Relaxed structures from a DFT study of a Si vacancy near the interface of SiO2 on the polar faces of 4H-SiC (model 3)

They can include metastable forms and reference structures, such as a clean host or a free molecule. Learned potentials proposed many of the starting structures, and made any amorphous part.

A periodic cell (C91H8O62Si118), relaxed in r2SCAN:
279
Lattice="11.0972 0 0 -0.4268 11.089 0 -0.2774 0.1456 26.3739" pbc="T T T"
C 4.132 4.511 0.605
C 3.283 7.499 0.583
C 0.048 0.067 0.749
C 8.044 0.806 0.667
C 5.039 1.544 0.701
C 10.143 3.028 0.733
C 7.147 3.779 0.677
C 1.166 5.234 0.748
C 5.517 9.662 0.671
C 1.969 2.199 0.759
C 9.313 5.982 0.786
C 6.325 6.724 0.756
C 0.345 8.186 0.793
C 8.523 8.994 0.815
C 2.424 10.426 0.841
Si 3.725 2.769 1.24
Si 9.784 1.279 1.275
Si 6.749 2.044 1.309
Si 0.739 3.514 1.345
Si 8.862 4.258 1.322
Si 5.861 4.996 1.302
Si 2.877 5.755 1.266
Si 8.044 7.216 1.339
Si 5.023 7.956 1.293
Si 4.199 10.902 1.28
Si -0.091 6.47 1.371
Si 2.041 8.672 1.373
Si 10.242 9.459 1.407
Si 7.187 10.2 1.358
Si 1.635 0.558 1.625
C 9.746 1.293 3.203
C 6.74 2.039 3.2
C 3.733 2.781 3.171
C 0.762 3.516 3.24
C 8.869 4.253 3.219
C 5.872 4.995 3.194
C 2.898 5.747 3.181
C 8.037 7.226 3.225
C 5.026 7.958 3.192
C 7.184 10.182 3.23
C 4.181 10.907 3.197
C -0.08 6.472 3.257
C 2.054 8.68 3.261
C 10.195 9.438 3.287
C 1.627 0.558 3.417
Si 6.316 0.314 3.844
Si 8.453 2.524 3.84
Si 5.448 3.272 3.824
Si 2.473 4.023 3.842
Si 7.588 5.488 3.84
Si 4.598 6.231 3.829
Si 6.749 8.449 3.832
Si 3.356 1.069 3.891
Si 0.327 1.811 3.917
Si 10.579 4.751 3.871
Si 1.628 6.96 3.88
Si 9.745 7.707 3.884
Si 3.757 9.187 3.856
Si 8.899 10.668 3.872
Si 0.787 9.898 3.954
C 6.319 0.309 5.738
C 8.45 2.525 5.74
C 5.452 3.271 5.726
C 7.586 5.487 5.742
C 4.604 6.237 5.726
C 6.762 8.448 5.715
C 3.342 1.072 5.781
C 0.339 1.809 5.801
C 2.478 4.031 5.756
C 10.586 4.754 5.77
C 1.632 6.969 5.778
C 9.747 7.702 5.779
C 3.761 9.194 5.75
C 0.789 9.911 5.834
C 8.897 10.663 5.765
Si 5.056 7.962 6.332
Si 1.627 0.569 6.418
Si 9.73 1.3 6.391
Si 6.735 2.037 6.354
Si 3.752 2.802 6.393
Si 0.775 3.538 6.413
Si 8.873 4.255 6.368
Si 5.867 4.997 6.361
Si 2.911 5.756 6.402
Si -0.069 6.472 6.412
Si 8.031 7.212 6.364
Si 2.077 8.678 6.433
Si 10.168 9.424 6.42
Si 7.183 10.165 6.36
Si 4.185 10.917 6.38
C 6.723 2.033 8.236
C 8.046 7.207 8.249
C 5.099 7.977 8.183
C 7.19 10.163 8.246
C 1.615 0.565 8.312
C 9.731 1.295 8.268
C 3.732 2.809 8.286
C 0.78 3.545 8.313
C 8.872 4.255 8.25
C 5.848 4.996 8.256
C 2.914 5.786 8.311
C -0.054 6.473 8.316
C 2.089 8.678 8.345
C 10.175 9.42 8.313
C 4.17 10.918 8.259
Si 7.143 3.767 8.845
Si 6.335 6.721 8.844
Si 5.474 9.695 8.848
Si 10.997 0.062 8.941
Si 8.017 0.802 8.865
Si 5.001 1.563 8.881
Si 2.04 2.291 8.945
Si 10.153 3.019 8.892
Si 9.323 5.98 8.889
Si 8.462 8.921 8.916
Si 2.47 10.415 8.93
Si 4.113 4.538 8.961
Si 1.244 5.267 8.99
Si 3.467 7.499 8.959
Si 0.366 8.192 8.964
C 7.975 0.773 10.738
C 7.09 3.772 10.708
C 6.282 6.719 10.718
C 5.412 9.672 10.726
C 4.957 1.566 10.764
C 10.117 2.994 10.77
C 9.332 5.966 10.772
C 8.442 8.898 10.827
C 2.442 10.399 10.823
C 2.012 2.271 10.853
C 3.936 4.613 10.901
C 1.326 5.233 10.938
C 0.345 8.18 10.881
C 10.535 11.14 10.854
Si 4.876 7.915 11.198
Si 6.686 2.028 11.294
Si 8.836 4.244 11.319
Si 5.777 5.02 11.319
Si 9.638 1.284 11.44
Si 8.005 7.149 11.421
Si 7.123 10.128 11.371
Si 4.15 10.907 11.388
Si 1.575 0.544 11.467
Si 3.7 2.803 11.509
Si 0.718 3.496 11.452
Si -0.058 6.446 11.497
Si 10.135 9.421 11.528
Si 1.991 8.727 11.572
C 2.703 5.334 11.657
C 6.672 1.982 13.105
C 8.855 4.239 13.139
C 5.814 4.976 13.127
C 4.909 7.85 13.13
C 2.787 5.592 13.222
C 7.083 10.084 13.242
C 0.651 3.481 13.322
C 7.979 7.093 13.335
C 4.148 10.867 13.269
C 1.564 0.565 13.35
C 9.564 1.274 13.37
C -0.114 6.461 13.404
C 3.752 2.759 13.468
C 2.017 8.701 13.462
C 10.112 9.437 13.484
Si 6.279 0.312 13.771
Si 4.526 6.107 13.759
Si 6.648 8.312 13.754
Si 3.323 1.003 13.931
Si 0.187 1.765 13.875
Si 8.235 2.639 13.872
Si 5.601 3.289 13.899
Si 10.46 4.73 13.903
Si 7.487 5.257 13.88
Si 3.797 9.134 13.927
Si 2.335 3.874 14.048
Si 1.619 6.931 13.98
Si 9.658 7.663 14.018
Si 8.723 10.624 13.992
Si 0.753 9.972 14.099
C 7.114 3.723 15.116
O 6.41 0.516 15.39
O 4.618 5.906 15.395
O 6.583 8.165 15.378
O 0.041 1.836 15.49
O 10.137 4.782 15.53
H 9.626 7.628 15.501
O 3.392 0.821 15.552
O 1.831 7.052 15.617
O 4.161 9.106 15.556
O 8.409 10.602 15.626
O 2.01 3.603 15.692
O 0.975 10.22 15.746
H 7.119 3.714 16.201
Si 5.475 8.674 16.442
Si 7.064 11.03 16.447
Si 0.977 2.621 16.546
Si 2.375 0.146 16.611
Si 4.614 5.968 17.007
Si 10.461 4.859 17.11
Si 1.839 6.701 17.201
O 6.253 9.855 17.24
O 1.673 1.42 17.36
O 5.135 7.45 17.439
O 7.887 1.11 17.468
O -0.018 3.423 17.54
O 3.113 5.781 17.536
O 0.51 5.899 17.46
O 5.461 4.788 17.699
O 2.739 10.522 17.812
O 9.282 5.46 18.05
O 1.819 7.838 18.357
Si 7.587 1.631 18.945
O 7.018 3.143 18.939
Si 5.71 4.077 19.132
O 10.522 7.632 19.412
Si 2.597 10.518 19.425
Si 9.635 6.258 19.45
O 4.465 3.158 19.614
O 6.518 0.659 19.694
Si 0.93 8.197 19.683
O 8.981 1.598 19.77
O 1.172 9.808 19.816
O 3.846 9.6 19.918
O 8.202 6.687 20.038
O 3.075 0.922 20.069
O 5.99 5.224 20.235
O 10.447 5.166 20.351
O 5.896 7.866 20.502
Si 3.852 2.173 20.759
Si 6.773 6.535 20.763
Si 4.792 8.923 21.042
O 1.395 7.601 21.131
Si 6.28 0.593 21.31
Si 9.053 1.685 21.377
O 5.032 1.545 21.678
O 2.923 3.041 21.751
O 9.417 3.184 21.811
Si 10.365 4.487 21.815
O 5.585 10.151 21.765
O 10.135 0.664 21.997
O 7.609 1.228 21.982
O 3.836 8.11 22.048
O 2.804 5.686 22.095
O 7.075 6.318 22.346
Si 2.483 7.265 22.286
O 0.697 4.134 22.456
Si 2.302 4.243 22.629
O 9.637 5.559 22.759
O 8.753 9.652 23.256
Si 8.244 5.988 23.407
Si 9.513 11.072 23.443
O 2.025 7.602 23.844
O -0.114 11.044 24.115
O 2.719 4.184 24.211
O 8.652 7.283 24.262
Si 8.066 8.75 24.413
O 9.04 0.845 24.464
O 7.783 4.92 24.501
O 6.46 8.637 24.521
O 5.29 4.145 24.611
O 7.15 2.444 24.66
O 3.967 9.124 24.68
O 5.968 11.12 24.664
O 4.081 6.414 24.753
Si 3.173 7.742 25.041
Si 3.925 4.831 25.109
Si 7.603 1.007 25.188
Si 6.769 3.89 25.199
Si 5.391 9.691 25.189
Si 0.833 0.409 25.567
O 1.374 1.983 25.712
O 8.569 9.426 25.787
O 1.756 10.563 25.79
H 4.766 1.676 25.975
H 9.904 3.2 26.009
H 0.833 5.37 26.023
H 6.068 6.866 26.034
H 9.074 6.139 26.07
H 0.065 8.342 26.069

A periodic cell (C91H8O62Si118), relaxed in r2SCAN:
279
Lattice="11.0972 0 0 -0.4268 11.089 0 -0.2774 0.1456 26.3739" pbc="T T T"
C 4.13 4.506 0.587
C 3.282 7.496 0.585
C 0.044 0.065 0.737
C 8.04 0.799 0.661
C 5.038 1.537 0.687
C 1.966 2.196 0.739
C 10.137 3.023 0.717
C 7.144 3.775 0.665
C 1.162 5.232 0.73
C 6.32 6.721 0.747
C 5.515 9.657 0.667
C 9.305 5.98 0.775
C 0.342 8.185 0.779
C 8.517 8.991 0.807
C 2.422 10.423 0.829
Si 3.724 2.763 1.22
Si 9.779 1.275 1.265
Si 6.746 2.039 1.3
Si 0.733 3.509 1.324
Si 8.858 4.254 1.308
Si 5.858 4.992 1.288
Si 2.874 5.749 1.252
Si 8.038 7.214 1.332
Si 5.021 7.953 1.29
Si 4.196 10.897 1.272
Si -0.097 6.468 1.353
Si 2.037 8.671 1.364
Si 10.236 9.457 1.395
Si 7.183 10.195 1.357
Si 1.632 0.556 1.609
C 9.74 1.288 3.193
C 6.738 2.033 3.19
C 3.733 2.772 3.151
C 0.756 3.509 3.218
C 8.866 4.248 3.205
C 5.871 4.991 3.179
C 2.895 5.741 3.164
C -0.087 6.47 3.237
C 8.028 7.227 3.219
C 5.022 7.955 3.186
C 2.05 8.68 3.25
C 7.177 10.175 3.231
C 4.179 10.901 3.188
C 10.187 9.438 3.274
C 1.624 0.556 3.4
Si 6.312 0.31 3.84
Si 8.45 2.521 3.83
Si 5.447 3.267 3.808
Si 2.469 4.01 3.813
Si 7.589 5.486 3.826
Si 4.597 6.227 3.814
Si 6.737 8.444 3.838
Si 3.354 1.06 3.876
Si 0.322 1.806 3.902
Si 10.577 4.747 3.852
Si 1.62 6.957 3.855
Si 9.739 7.707 3.87
Si 3.754 9.182 3.851
Si 0.778 9.9 3.937
Si 8.891 10.665 3.867
C 6.313 0.306 5.736
C 8.449 2.523 5.732
C 5.454 3.268 5.71
C 2.475 4.01 5.715
C 10.588 4.75 5.75
C 7.595 5.486 5.724
C 4.604 6.23 5.708
C 1.625 6.965 5.744
C 6.741 8.44 5.733
C 3.755 9.188 5.748
C 3.341 1.058 5.765
C 0.335 1.801 5.787
C 9.739 7.705 5.764
C 0.775 9.916 5.811
C 8.884 10.661 5.763
Si 6.734 2.034 6.347
Si 5.881 4.997 6.335
Si 2.903 5.733 6.34
Si 1.626 0.566 6.408
Si 9.727 1.299 6.388
Si 3.752 2.788 6.362
Si 0.776 3.528 6.386
Si 8.879 4.254 6.355
Si -0.074 6.474 6.385
Si 8.028 7.211 6.361
Si 5.033 7.949 6.356
Si 2.055 8.681 6.399
Si 10.16 9.426 6.41
Si 7.171 10.161 6.367
Si 4.183 10.909 6.382
C 6.728 2.033 8.232
C 3.742 2.791 8.249
C 8.889 4.258 8.239
C 5.88 5.001 8.221
C 2.904 5.738 8.211
C 8.041 7.212 8.247
C 5.033 7.948 8.243
C 1.623 0.564 8.309
C 9.732 1.297 8.268
C 0.786 3.53 8.284
C -0.058 6.48 8.281
C 2.052 8.683 8.288
C 10.164 9.429 8.303
C 7.171 10.155 8.258
C 4.171 10.912 8.268
Si 7.166 3.767 8.831
Si -0.094 0.068 8.937
Si 8.017 0.8 8.866
Si 5.006 1.563 8.882
Si 2.056 2.294 8.934
Si 10.172 3.024 8.887
Si 4.157 4.52 8.861
Si 1.238 5.258 8.919
Si 9.333 5.985 8.882
Si 6.332 6.726 8.853
Si 3.326 7.433 8.881
Si 0.35 8.201 8.947
Si 8.46 8.928 8.917
Si 5.452 9.675 8.878
Si 2.472 10.401 8.927
C 7.999 0.793 10.741
C 7.144 3.778 10.696
C 6.354 6.732 10.731
C -0.107 0.072 10.849
C 4.967 1.599 10.775
C 10.193 3.038 10.773
C 4.029 4.658 10.771
C 9.389 5.981 10.768
C 3.295 7.253 10.791
C 8.466 8.917 10.83
C 5.422 9.664 10.764
C 2.466 10.362 10.831
C 2.054 2.284 10.854
C 1.437 5.313 10.867
C 0.354 8.21 10.87
C 2.977 5.76 11.175
Si 6.707 2.047 11.296
Si 8.887 4.264 11.315
Si 5.84 5.024 11.28
Si 9.679 1.315 11.431
Si 8.066 7.162 11.424
Si 5.015 7.901 11.352
Si 7.15 10.145 11.385
Si 4.155 10.923 11.407
Si 1.616 0.541 11.46
Si 3.72 2.887 11.505
Si 0.822 3.565 11.46
Si 0.019 6.47 11.477
Si 2.079 8.606 11.505
Si 10.162 9.438 11.514
C 6.677 2.016 13.11
C 8.872 4.262 13.137
C 5.805 5.003 13.095
C 5.016 7.905 13.22
C 1.597 0.56 13.346
C 9.588 1.301 13.348
C 8.039 7.109 13.346
C 7.123 10.114 13.259
C 4.157 10.922 13.3
C 0.693 3.516 13.353
C -0.03 6.444 13.393
C 3.729 2.894 13.534
C 2.103 8.603 13.456
C 10.156 9.445 13.472
Si 4.535 6.17 13.725
Si 6.303 0.343 13.786
Si 6.736 8.343 13.817
Si 0.214 1.767 13.865
Si 8.249 2.667 13.867
Si 5.606 3.334 13.909
Si 10.479 4.744 13.908
Si 7.498 5.287 13.866
Si 3.317 1.073 13.966
Si 9.737 7.668 14.011
Si 3.842 9.166 13.956
Si 8.77 10.652 13.992
Si 0.815 9.926 14.071
Si 1.688 6.808 14.166
Si 2.258 3.987 14.307
C 7.125 3.767 15.106
O 6.444 0.548 15.404
O 4.635 5.935 15.367
O 6.689 8.208 15.439
O -0.007 1.769 15.474
O 10.201 4.818 15.544
H 9.714 7.633 15.493
O 3.34 0.87 15.592
O 4.228 9.142 15.581
O 8.451 10.642 15.626
O 1.014 10.162 15.715
O 1.707 7.202 15.781
O 1.937 3.466 15.872
H 7.131 3.772 16.191
Si 5.542 8.708 16.468
Si 7.108 11.067 16.454
Si 2.347 0.104 16.619
Si 0.843 2.497 16.63
Si 4.654 5.998 16.985
Si 10.463 4.825 17.14
Si 1.831 6.675 17.31
O 6.301 9.9 17.267
O 1.523 1.272 17.42
O 5.193 7.466 17.439
O 7.929 1.152 17.47
O 3.163 5.81 17.524
O -0.202 3.314 17.559
O 0.61 5.712 17.588
O 5.493 4.804 17.669
O 2.733 10.488 17.81
O 9.287 5.521 18.018
O 1.814 7.773 18.492
Si 7.605 1.659 18.947
O 7.028 3.168 18.943
Si 5.708 4.09 19.108
Si 9.605 6.273 19.448
O 10.486 7.652 19.439
Si 2.582 10.518 19.424
O 4.461 3.158 19.562
O 6.535 0.676 19.683
O 8.991 1.629 19.784
Si 0.887 8.209 19.757
O 1.156 9.818 19.835
O 3.835 9.61 19.923
O 3.066 0.933 20.044
O 8.163 6.687 20.024
O 5.952 5.231 20.226
O 10.404 5.16 20.336
O 5.862 7.865 20.536
Si 3.848 2.188 20.721
Si 6.744 6.531 20.766
Si 4.766 8.937 21.058
O 1.307 7.639 21.225
Si 6.275 0.607 21.295
Si 9.047 1.698 21.392
O 5.027 1.565 21.646
O 2.927 3.075 21.705
O 9.41 3.193 21.844
Si 10.356 4.497 21.81
O 5.57 10.17 21.761
O 10.126 0.666 21.997
O 7.599 1.238 21.984
O 2.788 5.719 22.088
O 3.786 8.151 22.063
O 7.067 6.294 22.343
Si 2.447 7.289 22.321
O 0.698 4.147 22.429
Si 2.303 4.262 22.603
O 9.646 5.583 22.751
O 8.74 9.647 23.247
Si 8.243 5.981 23.401
Si 9.504 11.065 23.439
O 2.002 7.602 23.884
O -0.122 11.03 24.106
O 2.728 4.186 24.182
O 8.631 7.278 24.263
Si 8.051 8.747 24.405
O 9.034 0.84 24.46
O 7.806 4.895 24.489
O 6.444 8.632 24.506
O 5.3 4.162 24.593
O 7.134 2.432 24.655
O 4.078 6.419 24.747
O 3.956 9.126 24.685
O 5.962 11.114 24.659
Si 3.927 4.834 25.091
Si 3.17 7.743 25.056
Si 7.596 1 25.183
Si 6.772 3.885 25.187
Si 5.383 9.687 25.185
Si 0.828 0.404 25.554
O 1.368 1.979 25.692
O 8.55 9.427 25.777
O 1.753 10.562 25.778
H 4.77 1.664 25.962
H 9.893 3.191 25.992
H 0.831 5.37 26.005
H 6.062 6.868 26.025
H 9.06 6.139 26.06
H 0.065 8.345 26.055

A periodic cell (C91H8O62Si118, charge -1, net moment 3 μB), relaxed in r2SCAN:
279
Lattice="11.0972 0 0 -0.4268 11.089 0 -0.2774 0.1456 26.3739" pbc="T T T"
C 4.125 4.501 0.588
C 3.278 7.491 0.58
C 0.039 0.059 0.733
C 8.034 0.794 0.659
C 5.032 1.531 0.683
C 1.96 2.19 0.735
C 10.13 3.018 0.713
C 7.136 3.769 0.664
C 1.156 5.227 0.727
C 6.315 6.715 0.744
C 5.512 9.652 0.663
C 9.299 5.973 0.777
C 0.335 8.18 0.776
C 8.512 8.99 0.807
C 2.418 10.417 0.825
Si 3.718 2.757 1.22
Si 9.773 1.27 1.264
Si 6.739 2.033 1.299
Si 0.727 3.504 1.321
Si 8.851 4.248 1.31
Si 5.852 4.987 1.29
Si 2.867 5.744 1.252
Si 8.032 7.21 1.331
Si 5.016 7.948 1.29
Si 4.191 10.891 1.27
Si -0.103 6.462 1.353
Si 2.031 8.665 1.361
Si 10.231 9.452 1.396
Si 7.176 10.191 1.36
Si 1.627 0.551 1.607
C 3.725 2.765 3.146
C 9.732 1.282 3.188
C 6.73 2.027 3.186
C 0.748 3.504 3.211
C 8.857 4.242 3.201
C 5.863 4.985 3.177
C 2.887 5.736 3.159
C -0.096 6.465 3.233
C 8.02 7.223 3.214
C 5.014 7.949 3.182
C 2.042 8.674 3.244
C 7.168 10.17 3.229
C 4.172 10.894 3.184
C 10.179 9.432 3.27
C 1.617 0.55 3.394
Si 6.303 0.304 3.842
Si 8.442 2.515 3.83
Si 5.439 3.262 3.808
Si 2.46 4.004 3.811
Si 7.58 5.481 3.827
Si 4.589 6.222 3.815
Si 6.728 8.438 3.84
Si 3.347 1.053 3.875
Si 0.314 1.799 3.898
Si 10.568 4.742 3.85
Si 1.612 6.951 3.854
Si 9.729 7.702 3.87
Si 3.746 9.175 3.851
Si 0.77 9.893 3.936
Si 8.882 10.659 3.868
C 6.304 0.301 5.732
C 8.44 2.518 5.726
C 5.445 3.262 5.705
C 2.465 4.003 5.707
C 10.576 4.744 5.742
C 7.583 5.481 5.72
C 4.594 6.224 5.703
C 1.614 6.959 5.739
C 6.729 8.434 5.73
C 3.745 9.181 5.743
C 3.333 1.05 5.759
C 0.324 1.792 5.776
C 9.725 7.701 5.757
C 0.765 9.908 5.806
C 8.873 10.655 5.758
Si 6.726 2.03 6.349
Si 5.869 4.991 6.339
Si 2.892 5.726 6.34
Si 1.616 0.558 6.406
Si 9.717 1.293 6.386
Si 3.743 2.78 6.361
Si 0.764 3.519 6.38
Si 8.868 4.249 6.356
Si -0.088 6.47 6.381
Si 8.014 7.205 6.366
Si 5.021 7.941 6.361
Si 2.045 8.675 6.4
Si 10.148 9.421 6.411
Si 7.159 10.155 6.371
Si 4.175 10.902 6.383
C 6.721 2.029 8.226
C 3.734 2.781 8.238
C 8.876 4.254 8.234
C 5.866 4.994 8.22
C 2.889 5.73 8.204
C 8.024 7.206 8.246
C 5.018 7.938 8.243
C 1.612 0.557 8.297
C 9.721 1.292 8.26
C 0.771 3.52 8.265
C -0.079 6.479 8.267
C 2.041 8.677 8.283
C 10.15 9.425 8.296
C 7.158 10.147 8.254
C 4.164 10.902 8.262
Si 7.154 3.764 8.84
Si 10.993 0.064 8.935
Si 8.008 0.792 8.866
Si 5.001 1.553 8.88
Si 2.046 2.288 8.928
Si 10.159 3.02 8.886
Si 4.144 4.507 8.862
Si 1.209 5.249 8.893
Si 9.316 5.982 8.886
Si 6.315 6.717 8.867
Si 3.31 7.426 8.89
Si 0.337 8.2 8.946
Si 8.447 8.921 8.922
Si 5.441 9.661 8.887
Si 2.463 10.397 8.925
C 7.996 0.784 10.732
C 7.129 3.781 10.7
C 6.335 6.722 10.738
C -0.115 0.071 10.837
C 4.971 1.585 10.762
C 2.046 2.278 10.833
C 10.181 3.038 10.764
C 3.998 4.64 10.769
C 1.396 5.306 10.809
C 9.372 5.983 10.766
C 3.262 7.238 10.808
C 8.454 8.911 10.826
C 5.41 9.638 10.767
C 2.461 10.363 10.816
C 0.34 8.218 10.858
C 2.892 5.723 11.055
Si 6.709 2.042 11.29
Si 8.881 4.267 11.328
Si 5.812 5.025 11.318
Si 9.676 1.315 11.43
Si 8.047 7.159 11.44
Si 4.995 7.868 11.399
Si 7.14 10.136 11.39
Si 4.156 10.908 11.406
Si 1.609 0.543 11.452
Si 3.717 2.853 11.505
Si 0.814 3.56 11.451
Si -0.003 6.484 11.48
Si 2.057 8.622 11.514
Si 10.148 9.441 11.515
C 6.709 2.009 13.095
C 8.909 4.273 13.148
C 5.812 4.999 13.123
C 1.598 0.584 13.328
C 9.611 1.315 13.34
C 0.748 3.546 13.333
C 5.009 7.873 13.255
C 7.13 10.117 13.259
C 4.178 10.896 13.288
C -0.035 6.497 13.377
C 8.025 7.116 13.355
C 2.079 8.7 13.442
C 3.771 2.801 13.48
C 10.147 9.465 13.465
Si 6.313 0.344 13.769
Si 0.244 1.81 13.84
Si 6.718 8.343 13.831
Si 3.34 1.04 13.935
Si 8.277 2.671 13.86
Si 5.628 3.315 13.887
Si 10.538 4.78 13.895
Si 7.501 5.28 13.868
Si 4.462 6.105 13.888
Si 9.729 7.681 13.997
Si 3.847 9.153 13.955
Si 8.774 10.672 13.984
Si 1.73 6.923 14.148
Si 0.803 9.969 14.054
Si 2.404 3.985 14.245
C 7.146 3.742 15.103
O 6.434 0.567 15.389
O 0.028 1.812 15.452
O 10.261 4.851 15.537
O 4.92 5.99 15.492
H 9.705 7.65 15.48
O 6.706 8.274 15.462
O 3.363 0.84 15.567
O 4.221 9.145 15.595
O 8.454 10.694 15.624
O 0.986 10.196 15.706
O 2.019 3.474 15.83
O 1.643 7.295 15.795
H 7.148 3.753 16.189
Si 7.104 11.111 16.44
Si 5.548 8.755 16.486
Si 2.352 0.112 16.598
Si 0.914 2.534 16.586
Si 10.526 4.844 17.125
Si 4.731 6.077 17.072
Si 1.846 6.729 17.286
O 6.298 9.963 17.277
O 1.564 1.301 17.398
O 7.906 1.207 17.461
O -0.125 3.34 17.541
O 3.197 5.886 17.476
O 5.223 7.563 17.534
O 0.654 5.736 17.615
O 5.528 4.895 17.825
O 2.715 10.485 17.808
O 9.329 5.51 18.013
O 1.829 7.791 18.513
Si 7.6 1.665 18.953
O 7.036 3.177 19.024
Si 5.723 4.104 19.209
Si 9.615 6.263 19.44
Si 2.572 10.515 19.416
O 10.484 7.65 19.454
O 4.465 3.164 19.615
O 6.532 0.674 19.687
O 8.992 1.606 19.784
Si 0.888 8.21 19.762
O 3.83 9.615 19.927
O 1.15 9.822 19.857
O 8.159 6.656 20.01
O 3.063 0.928 20.051
O 5.971 5.192 20.384
O 10.403 5.162 20.358
O 5.864 7.852 20.53
Si 3.846 2.171 20.745
Si 6.762 6.537 20.797
Si 4.766 8.926 21.046
O 1.301 7.636 21.235
Si 6.276 0.59 21.295
Si 9.044 1.688 21.388
O 5.022 1.535 21.667
O 2.925 3.048 21.742
O 9.399 3.185 21.844
Si 10.351 4.486 21.819
O 5.579 10.149 21.757
O 10.128 0.663 21.998
O 7.6 1.22 21.987
O 2.776 5.703 22.092
O 3.79 8.131 22.054
Si 2.447 7.278 22.317
O 0.692 4.122 22.438
O 7.115 6.39 22.378
Si 2.294 4.247 22.613
O 9.658 5.561 22.787
O 8.742 9.64 23.248
Si 8.267 6 23.431
Si 9.504 11.061 23.437
O 2.008 7.593 23.883
O -0.123 11.021 24.105
O 2.714 4.186 24.196
O 8.676 7.284 24.306
Si 8.062 8.745 24.414
O 9.035 0.837 24.458
O 7.78 4.914 24.496
O 6.456 8.62 24.512
O 5.287 4.139 24.594
O 7.144 2.433 24.652
O 4.083 6.41 24.746
O 3.965 9.114 24.678
O 5.966 11.106 24.654
Si 3.922 4.826 25.095
Si 3.175 7.734 25.053
Si 7.597 0.996 25.182
Si 6.763 3.881 25.188
Si 5.39 9.678 25.184
Si 0.825 0.397 25.553
O 1.363 1.972 25.687
O 8.543 9.447 25.781
O 1.751 10.556 25.773
H 4.764 1.659 25.958
H 9.884 3.185 25.988
H 0.824 5.367 26.001
H 6.056 6.86 26.023
H 9.056 6.132 26.063
H 0.057 8.339 26.052
